Computed values

crystal; symmetry; method; remark; extinction coefficient at 589 nm
GaAl3Rh4Li8; P-43m; DFT-r2SCAN; doubtful; 3.807
Ca2AgCu3P4; P-4m2; TASK; doubtful; 1.240